Relaxed structures from a DFT study of Ti at the coincidence interface of Ru(0001) with O-terminated α-quartz SiO2(0001)

They can include metastable forms and reference structures, such as a clean host or a free molecule. Learned potentials proposed many of the starting structures, and made any amorphous part.

A periodic cell (O48Ru91Si20Ti), relaxed in r2SCAN with the first 25 atoms held:
160
Lattice="9.4652 2.342 0 -6.7608 7.0261 0 0.3336 -0.0335 25.4261" pbc="T T T"
Si 2.09 1.326 21.896
Si 6.592 3.058 21.914
Si 3.557 6.033 21.892
Si -1.089 5.077 21.99
O 6.552 4.449 22.728
O 3.452 4.636 22.679
O 1.813 2.608 22.83
O -4.709 7.048 22.891
O 6.249 1.89 23.028
O -1.665 6.231 23.013
O 3.222 7.204 22.991
O -0.812 3.856 23.058
Ru -3.401 7.061 24.588
Ru -0.599 7.055 24.646
Ru 7.449 2.318 24.739
Ru -0.624 2.4 24.715
Ru 2.076 2.408 24.726
Ru 4.856 2.367 24.683
Ru -1.95 4.682 24.677
Ru 0.694 4.678 24.705
Ru 3.458 4.68 24.659
Ru 6.185 4.686 24.655
Ru 2.101 7.044 24.679
Ru -5.979 7.071 24.673
Ru 4.692 7.06 24.674
Ru 1.77 0.824 1.284
Ru -2.311 3.169 1.298
Ru 0.408 3.165 1.32
Ru 3.122 3.17 1.299
Ru 5.815 3.192 1.314
Ru 8.528 3.166 1.29
Ru -3.656 5.528 1.255
Ru -0.954 5.529 1.28
Ru 1.759 5.509 1.272
Ru 4.468 5.515 1.276
Ru -2.294 7.847 1.274
Ru 0.406 7.852 1.321
Ru 3.094 7.86 1.306
Ru -0.939 2.38 3.442
Ru 1.778 2.379 3.423
Ru 4.469 2.377 3.422
Ru 7.183 2.388 3.438
Ru -2.296 4.727 3.416
Ru 0.421 4.728 3.421
Ru 3.123 4.724 3.426
Ru 5.814 4.733 3.422
Ru -6.343 7.073 3.425
Ru -3.635 7.064 3.417
Ru -0.938 7.065 3.421
Ru 1.767 7.055 3.424
Ru 4.478 7.063 3.418
Ru 1.786 0.801 5.562
Ru 3.138 3.15 5.561
Ru 5.834 3.145 5.57
Ru 8.543 3.144 5.556
Ru -2.277 3.151 5.566
Ru 0.429 3.15 5.566
Ru -3.63 5.493 5.552
Ru -0.925 5.487 5.56
Ru 1.779 5.486 5.562
Ru 4.484 5.493 5.563
Ru -2.276 7.829 5.564
Ru 0.427 7.826 5.559
Ru 3.132 7.827 5.566
Ru 1.787 2.346 7.679
Ru 4.501 2.338 7.698
Ru 7.196 2.346 7.686
Ru -0.914 2.357 7.694
Ru -2.256 4.699 7.703
Ru 0.43 4.697 7.699
Ru 3.147 4.7 7.69
Ru 5.849 4.694 7.677
Ru -6.309 7.038 7.677
Ru -3.608 7.04 7.689
Ru -0.92 7.035 7.691
Ru 1.785 7.034 7.694
Ru 4.503 7.033 7.696
Ru 1.83 0.778 9.831
Ru -2.255 3.115 9.828
Ru 0.447 3.111 9.823
Ru 3.154 3.136 9.797
Ru 5.859 3.112 9.835
Ru 8.566 3.112 9.775
Ru -3.61 5.478 9.819
Ru 1.821 5.46 9.809
Ru 4.502 5.464 9.83
Ru 0.432 7.78 9.828
Ru 3.155 7.787 9.803
Ru -0.907 5.482 9.881
Ru -2.251 7.774 9.875
Ru 1.818 2.338 11.825
Ru 7.26 2.343 11.823
Ru 5.862 4.666 11.827
Ru -6.347 6.987 11.788
Ru 1.782 7.008 11.843
Ru 4.517 7.069 11.85
Ru -0.903 2.288 11.87
Ru 4.479 2.391 11.864
Ru -2.254 4.576 11.926
Ru 0.489 4.634 11.894
Ru 3.182 4.639 11.862
Ru -3.652 6.952 11.971
Ru -0.819 7.037 11.996
O -2.207 7.967 13.486
O 3.75 3.352 13.682
O -4.496 5.857 13.665
O 0.528 7.107 13.707
O 2.443 8.963 13.663
O -0.904 2.046 14.033
Ti -0.798 3.863 14.018
O -2.66 4.104 14.028
O 1.01 4.536 14.007
Si 4.458 2.197 14.575
Si -0.208 0.739 14.748
Si -3.885 4.881 14.769
Si 0.794 5.967 14.787
O 5.935 2.67 15.077
O 1.24 1.249 15.235
O 4.498 6.148 15.307
O -0.639 5.457 15.5
O 3.672 1.747 15.916
O 1.908 6.289 15.869
O 8.404 2.703 16.059
O -3.176 5.576 16.068
Si 6.839 2.548 16.414
Si 2.173 1.587 16.503
Si 3.399 6.181 16.489
Si -1.739 5.188 16.699
O -1.623 3.599 17.014
O -0.145 8.114 17.057
O 1.704 2.966 17.208
O 3.482 4.847 17.374
O 3.666 7.46 17.397
O 6.496 3.709 17.484
O 2.083 0.455 17.623
O -1.425 6.048 17.992
Si -2.229 2.617 18.19
Si 2.402 4.002 18.237
Si -5.393 6.28 18.42
Si -0.793 7.483 18.392
O 1.223 4.936 18.826
O 4.778 1.39 18.886
O 6.119 5.802 18.973
O 2.671 9.085 19.074
O -1.056 2.131 19.184
O 3.17 3.326 19.468
O -4.316 5.805 19.521
O 0.327 7.269 19.529
Si -0.414 0.927 20.073
Si 4.247 2.309 20.096
Si 1.131 5.972 20.074
Si -3.556 4.535 20.165
O 2.623 6.278 20.575
O 0.972 1.387 20.729
O 5.498 3.09 20.721
O -2.104 4.895 20.76
O 3.545 1.37 21.191
O 8.026 2.78 21.211
O 0.345 5.396 21.346
O 5.051 6.274 21.355

A periodic cell (O48Ru91Si20Ti), relaxed in r2SCAN with the first 25 atoms held:
160
Lattice="9.4652 2.342 0 -6.7608 7.0261 0 0.3336 -0.0335 25.4261" pbc="T T T"
Si 2.09 1.326 21.896
Si 6.592 3.058 21.914
Si 3.557 6.033 21.892
Si -1.089 5.077 21.99
O 6.552 4.449 22.728
O 3.452 4.636 22.679
O 1.813 2.608 22.83
O -4.709 7.048 22.891
O 6.249 1.89 23.028
O -1.665 6.231 23.013
O 3.222 7.204 22.991
O -0.812 3.856 23.058
Ru -3.401 7.061 24.588
Ru -0.599 7.055 24.646
Ru 7.449 2.318 24.739
Ru -0.624 2.4 24.715
Ru 2.076 2.408 24.726
Ru 4.856 2.367 24.683
Ru -1.95 4.682 24.677
Ru 0.694 4.678 24.705
Ru 3.458 4.68 24.659
Ru 6.185 4.686 24.655
Ru 2.101 7.044 24.679
Ru -5.979 7.071 24.673
Ru 4.692 7.06 24.674
Ru 1.771 0.836 1.282
Ru -2.311 3.182 1.295
Ru 0.409 3.18 1.318
Ru 3.122 3.184 1.299
Ru 5.815 3.207 1.311
Ru 8.53 3.179 1.29
Ru -3.654 5.542 1.257
Ru -0.954 5.544 1.28
Ru 1.759 5.522 1.273
Ru 4.468 5.528 1.274
Ru -2.293 7.862 1.272
Ru 0.407 7.866 1.321
Ru 3.094 7.875 1.304
Ru -0.937 2.411 3.434
Ru 1.778 2.412 3.421
Ru 4.471 2.41 3.415
Ru 7.185 2.422 3.431
Ru -2.299 4.759 3.404
Ru 0.424 4.76 3.414
Ru 3.124 4.756 3.423
Ru 5.816 4.765 3.422
Ru -6.342 7.103 3.424
Ru -3.632 7.098 3.411
Ru -0.936 7.097 3.421
Ru 1.769 7.088 3.422
Ru 4.478 7.095 3.411
Ru -2.273 7.883 5.55
Ru 0.428 7.881 5.55
Ru 1.789 0.853 5.556
Ru -2.276 3.203 5.552
Ru 0.43 3.203 5.558
Ru 3.14 3.203 5.554
Ru 5.842 3.201 5.564
Ru 8.547 3.198 5.553
Ru -3.625 5.542 5.551
Ru -0.924 5.542 5.551
Ru 1.782 5.54 5.558
Ru 4.49 5.545 5.553
Ru 3.136 7.879 5.559
Ru 0.444 0.079 7.674
Ru -0.916 2.426 7.684
Ru 1.795 2.423 7.662
Ru 4.519 2.422 7.678
Ru 7.206 2.423 7.684
Ru -2.253 4.769 7.697
Ru 0.432 4.776 7.684
Ru 3.155 4.782 7.68
Ru 5.855 4.763 7.694
Ru -3.596 7.095 7.68
Ru -0.911 7.103 7.697
Ru 1.788 7.113 7.689
Ru 4.507 7.108 7.687
Ru 1.832 0.838 9.749
Ru -2.256 3.202 9.822
Ru 0.449 3.206 9.78
Ru 3.176 3.229 9.755
Ru 5.868 3.207 9.845
Ru 8.573 3.223 9.802
Ru -3.597 5.548 9.841
Ru 4.518 5.549 9.829
Ru 1.82 5.557 9.805
Ru -2.252 7.887 9.822
Ru 0.424 7.888 9.836
Ru 3.154 7.879 9.799
Ru -0.919 5.576 9.869
Ru 1.83 2.41 11.749
Ru 0.442 0.083 11.786
Ru 4.483 2.446 11.834
Ru 3.186 4.743 11.833
Ru 0.51 4.787 11.806
Ru 1.793 7.136 11.83
Ru -0.867 2.437 11.867
Ru 7.31 2.458 11.853
Ru -2.281 4.686 11.892
Ru 5.87 4.822 11.906
Ru -3.565 7.137 11.896
Ru 4.497 7.17 11.856
Ru -0.859 7.127 12.026
O 4.368 1.123 13.501
O -3.003 3.524 13.63
O 2.114 9.148 13.558
O 1.069 4.785 13.807
O -4.802 5.433 13.8
O 0.206 7.18 13.826
O -0.592 2.37 14.012
Ti 1.307 2.963 13.999
O 3.052 3.118 14.601
Si -0.421 0.893 14.693
Si -3.877 4.438 14.668
Si 0.758 6.055 14.812
Si 4.198 2.017 14.866
O 1.138 1.221 15.231
O 5.607 2.688 15.279
O -2.816 5.242 15.602
O 2.123 6.478 15.554
O 4.687 5.872 15.677
O -0.198 5.318 15.875
O 8.168 2.853 15.966
O 3.623 1.129 16.11
Si 6.67 2.534 16.485
Si 3.308 5.916 16.506
Si 2.084 1.092 16.594
Si -1.587 4.971 16.602
O 2.974 4.432 17.033
O -0.178 8.049 17.039
O -1.584 3.427 17.091
O -5.023 6.708 17.216
O 1.68 2.29 17.599
O 6.402 3.611 17.651
O 3.387 6.821 17.841
O -1.635 5.953 17.883
Si 2.28 3.654 18.257
Si 7.212 4.873 18.267
Si -0.849 7.296 18.314
Si 3.864 8.218 18.47
O 4.802 1.223 18.954
O 1.148 4.567 18.96
O 6.113 5.751 19.037
O 2.595 8.968 19.114
O -1.09 2.036 19.267
O 3.341 3.319 19.405
O 0.346 7.002 19.355
O -4.392 5.739 19.533
Si 1.142 5.781 20.046
Si -0.415 0.836 20.112
Si 4.312 2.243 20.088
Si -3.557 4.517 20.186
O 2.619 6.178 20.559
O 0.994 1.319 20.71
O 5.561 3.046 20.687
O -2.105 4.922 20.757
O 3.556 1.394 21.221
O 8.062 2.731 21.301
O 0.358 5.389 21.39
O 5.064 6.289 21.407

A slab (O48Ru90Si20Ti), relaxed in r2SCAN with the first 25 atoms held:
159
Lattice="9.4652 2.342 0 -6.7608 7.0261 0 0 0 37.14" pbc="T T F"
Si 2.09 1.326 15.209
Si 6.592 3.058 15.228
Si 3.557 6.033 15.206
Si -1.089 5.077 15.303
O 6.552 4.449 16.041
O 3.452 4.636 15.992
O 1.813 2.608 16.143
O -4.709 7.048 16.205
O 6.249 1.89 16.342
O -1.665 6.231 16.326
O 3.222 7.204 16.305
O -0.812 3.856 16.372
Ru -3.401 7.061 17.901
Ru -0.624 2.4 18.028
Ru 2.076 2.408 18.04
Ru 4.856 2.367 17.996
Ru -1.95 4.682 17.99
Ru 0.694 4.678 18.018
Ru 3.458 4.68 17.973
Ru 6.185 4.686 17.969
Ru 2.101 7.044 17.993
Ru -5.979 7.071 17.987
Ru -0.599 7.055 17.959
Ru 4.692 7.06 17.988
Ru 7.449 2.318 18.052
O -1.029 1.619 6.497
O 3.569 2.665 6.604
O -4.169 4.878 6.569
O 0.58 6.051 6.556
O -0.006 7.223 7.496
O -1.489 2.714 7.589
O 3.104 3.802 7.647
O -4.782 5.998 7.557
Si -0.61 1.423 8.046
Si 4.048 2.575 8.148
Si -3.843 4.81 8.15
Si 0.9 6.039 8.141
O 0.891 1.574 8.553
O 5.561 2.832 8.575
O 2.343 6.381 8.73
O -2.418 5.197 8.751
O 8.153 2.679 9.001
O 4.934 6.059 9.122
O 3.423 1.506 9.182
O 0.188 5.003 9.154
Si 6.696 2.536 9.677
Si 1.922 1.337 9.765
Si -1.273 4.865 9.831
Si 3.468 5.968 9.804
O -0.184 8.068 10.274
O -1.436 3.363 10.401
O 3.211 4.477 10.378
O -4.973 6.907 10.443
O 1.646 2.445 10.914
O 6.555 3.587 10.902
O -1.411 5.903 11.07
O 3.397 6.967 11.07
Si 2.36 3.741 11.549
Si -2.201 2.535 11.563
Si -0.808 7.316 11.564
Si -5.544 6.021 11.675
O 1.245 4.706 12.208
O -1.981 8.2 12.216
O 6.136 5.781 12.271
O 2.642 9.063 12.37
O -1.114 2.092 12.668
O 3.358 3.317 12.732
O -4.345 5.784 12.748
O 0.355 7.096 12.669
Si 1.145 5.86 13.34
Si -0.416 0.858 13.433
Si 4.317 2.202 13.369
Si -3.562 4.538 13.433
O 2.601 6.241 13.904
O 0.985 1.333 14.048
O 5.573 2.99 13.991
O -2.129 4.923 14.083
O 3.553 1.374 14.52
O 8.068 2.717 14.624
O 5.039 6.295 14.646
O 0.337 5.393 14.657
Ru -0.608 0.801 20.035
Ru 2.094 0.8 20.027
Ru -1.985 3.146 20.042
Ru 3.447 3.148 20.047
Ru -3.329 5.506 20.004
Ru -0.628 5.507 20.025
Ru 2.083 5.487 20.019
Ru 4.795 5.493 20.021
Ru -1.967 7.826 20.02
Ru 3.419 7.841 20.047
Ru 0.734 3.143 20.063
Ru 6.139 3.17 20.058
Ru 0.733 7.832 20.069
Ru -0.623 2.372 22.185
Ru 2.089 2.373 22.174
Ru 4.784 2.371 22.17
Ru 7.498 2.381 22.187
Ru -1.985 4.72 22.159
Ru 0.738 4.72 22.168
Ru 3.437 4.717 22.175
Ru 6.13 4.727 22.174
Ru -6.029 7.066 22.197
Ru -3.321 7.058 22.165
Ru -0.623 7.059 22.17
Ru 2.082 7.05 22.173
Ru 4.791 7.057 22.167
Ru -0.618 0.814 24.32
Ru 2.085 0.812 24.324
Ru -1.972 3.16 24.319
Ru 0.73 3.158 24.331
Ru 3.437 3.16 24.318
Ru 6.136 3.156 24.323
Ru -3.327 5.5 24.325
Ru -0.623 5.497 24.316
Ru 2.081 5.496 24.319
Ru 4.789 5.499 24.318
Ru -1.971 7.838 24.32
Ru 0.731 7.84 24.328
Ru 3.436 7.839 24.323
Ru -0.616 2.38 26.449
Ru 2.078 2.381 26.445
Ru 7.492 2.369 26.448
Ru 6.145 4.718 26.45
Ru -3.324 7.054 26.446
Ru 2.08 7.065 26.444
Ru 4.793 7.065 26.444
Ru 4.785 2.374 26.453
Ru -1.976 4.725 26.457
Ru 0.727 4.713 26.458
Ru 3.436 4.724 26.456
Ru -6.028 7.061 26.472
Ru -0.615 7.061 26.458
Ru -0.608 0.812 28.593
Ru 2.076 0.81 28.593
Ru 0.734 3.146 28.607
Ru -1.973 3.165 28.589
Ru 3.438 3.16 28.581
Ru 6.138 3.16 28.582
Ru -3.334 5.505 28.607
Ru -0.621 5.5 28.597
Ru 2.079 5.497 28.588
Ru 4.79 5.498 28.579
Ru -1.965 7.839 28.59
Ru 0.741 7.848 28.606
Ru 3.434 7.853 28.596
Ru -0.636 2.415 30.643
Ru 2.109 2.419 30.643
Ru 4.788 2.356 30.631
Ru 7.447 2.38 30.643
Ru 3.418 4.734 30.632
Ru 6.16 4.729 30.631
Ru 2.06 7.03 30.643
Ru 4.809 7.024 30.643
Ru -3.283 7.056 30.643
Ru -1.99 4.715 30.651
Ru 0.748 4.705 30.651
Ru -0.617 7.082 30.651
Ti -6.028 7.062 30.754

A slab (O48Ru91Si20Ti), relaxed in r2SCAN with the first 25 atoms held:
160
Lattice="9.4652 2.342 0 -6.7608 7.0261 0 0 0 37.14" pbc="T T F"
Si 2.09 1.326 15.209
Si 6.592 3.058 15.228
Si 3.557 6.033 15.206
Si -1.089 5.077 15.303
O 6.552 4.449 16.041
O 3.452 4.636 15.992
O 1.813 2.608 16.143
O -4.709 7.048 16.205
O 6.249 1.89 16.342
O -1.665 6.231 16.326
O 3.222 7.204 16.305
O -0.812 3.856 16.372
Ru -3.401 7.061 17.901
Ru -0.624 2.4 18.028
Ru 2.076 2.408 18.04
Ru 4.856 2.367 17.996
Ru -1.95 4.682 17.99
Ru 0.694 4.678 18.018
Ru 3.458 4.68 17.973
Ru 6.185 4.686 17.969
Ru 2.101 7.044 17.993
Ru -5.979 7.071 17.987
Ru -0.599 7.055 17.959
Ru 4.692 7.06 17.988
Ru 7.449 2.318 18.052
O -1.029 1.627 6.498
O 3.563 2.671 6.606
O -4.176 4.89 6.574
O 0.58 6.059 6.559
O -0.004 7.231 7.499
O -1.491 2.72 7.591
O -4.785 6.008 7.567
O 3.098 3.805 7.651
Si -0.612 1.428 8.048
Si 4.043 2.579 8.149
Si 0.9 6.045 8.144
Si -3.845 4.817 8.154
O 0.888 1.578 8.557
O 5.556 2.837 8.576
O 2.342 6.386 8.734
O -2.419 5.2 8.753
O 8.149 2.682 9
O 4.933 6.063 9.124
O 3.421 1.508 9.182
O 0.186 5.008 9.154
Si 6.693 2.54 9.676
Si 1.92 1.338 9.768
Si -1.274 4.867 9.832
Si 3.467 5.971 9.807
O -0.186 8.071 10.274
O -1.436 3.365 10.401
O 3.21 4.479 10.38
O -4.974 6.908 10.445
O 1.646 2.445 10.918
O 6.554 3.59 10.902
O -1.412 5.905 11.071
O 3.396 6.968 11.074
Si -2.201 2.537 11.563
Si 2.359 3.743 11.551
Si -0.809 7.318 11.565
Si -5.544 6.023 11.678
O 1.244 4.708 12.209
O -1.982 8.202 12.216
O 6.135 5.785 12.27
O 2.641 9.066 12.37
O -1.116 2.094 12.669
O 3.358 3.319 12.734
O 0.354 7.098 12.67
O -4.346 5.787 12.752
Si 1.145 5.862 13.341
Si -0.417 0.86 13.434
Si 4.316 2.203 13.37
Si -3.562 4.539 13.434
O 2.601 6.241 13.905
O 0.985 1.335 14.049
O 5.573 2.99 13.991
O -2.129 4.923 14.083
O 3.553 1.375 14.521
O 8.069 2.718 14.625
O 5.04 6.295 14.646
O 0.337 5.395 14.658
Ru -0.61 0.802 20.035
Ru 2.095 0.801 20.028
Ru -1.985 3.145 20.041
Ru 3.447 3.147 20.045
Ru -3.328 5.505 20.005
Ru -0.628 5.506 20.025
Ru 2.084 5.486 20.018
Ru 4.794 5.493 20.02
Ru -1.968 7.826 20.021
Ru 3.419 7.838 20.05
Ru 0.733 3.143 20.056
Ru 6.14 3.169 20.057
Ru 0.732 7.831 20.069
Ru -0.622 2.372 22.189
Ru 2.089 2.372 22.177
Ru 4.783 2.37 22.169
Ru 7.498 2.382 22.184
Ru -1.984 4.718 22.155
Ru 0.738 4.716 22.173
Ru 3.437 4.715 22.172
Ru 6.129 4.723 22.175
Ru 2.082 7.048 22.173
Ru -6.029 7.064 22.175
Ru -3.319 7.059 22.164
Ru -0.623 7.056 22.168
Ru 4.79 7.055 22.165
Ru -0.619 0.812 24.325
Ru 2.087 0.81 24.327
Ru -1.972 3.154 24.324
Ru 0.731 3.155 24.322
Ru 3.436 3.155 24.324
Ru 6.14 3.153 24.324
Ru -3.327 5.499 24.31
Ru -0.623 5.495 24.318
Ru 2.083 5.495 24.324
Ru 4.788 5.499 24.314
Ru -1.974 7.837 24.32
Ru 0.729 7.837 24.319
Ru 3.436 7.835 24.317
Ru -1.974 4.716 26.439
Ru 3.437 4.717 26.445
Ru -6.028 7.058 26.443
Ru 4.787 7.059 26.45
Ru -0.623 2.373 26.464
Ru 2.086 2.373 26.461
Ru 4.791 2.373 26.456
Ru 7.491 2.371 26.459
Ru 0.73 4.719 26.459
Ru 6.137 4.717 26.453
Ru -3.323 7.055 26.455
Ru -0.622 7.058 26.454
Ru 2.086 7.061 26.453
Ru -0.608 0.804 28.579
Ru 2.073 0.803 28.578
Ru -1.976 3.169 28.578
Ru 0.732 3.154 28.576
Ru 3.435 3.17 28.58
Ru 6.146 3.155 28.587
Ru -3.328 5.496 28.593
Ru -0.637 5.489 28.58
Ru 2.098 5.494 28.576
Ru 4.788 5.5 28.591
Ru -1.974 7.844 28.588
Ru 0.727 7.833 28.586
Ru 3.438 7.836 28.593
Ru 4.78 2.382 30.638
Ru 7.502 2.378 30.638
Ru 6.136 4.705 30.639
Ru -0.624 7.05 30.638
Ru -3.315 7.064 30.64
Ru 2.078 7.066 30.639
Ru 4.785 7.059 30.638
Ru -0.693 2.339 30.694
Ru 2.149 2.333 30.695
Ru -1.981 4.718 30.652
Ru 3.44 4.724 30.655
Ru 0.735 4.795 30.692
Ru -6.027 7.053 30.653
Ti 0.729 3.16 32.403
